DFT results

We ran r²SCAN+rVV10 on the Mg$_{3}$Ni$_{2}$Al$_{9}$ (112) surface (#71) (NM calculation) and found that its surface energy σ is 1.19 J/m².
We ran r²SCAN+rVV10 on the CsNd$_{2}$Ag$_{3}$Te$_{5}$ (001) surface (#63) and found that its surface energy σ is 0.42 J/m².
We ran DFT-r2SCAN on the SrAg$_{8}$Al$_{4}$ (100) surface (#139) and found that its surface energy σ is 0.98 J/m².
When the (110) surface of CO2 (Pa-3) is calculated with r²SCAN+rVV10, the surface energy σ is 0.15 J/m².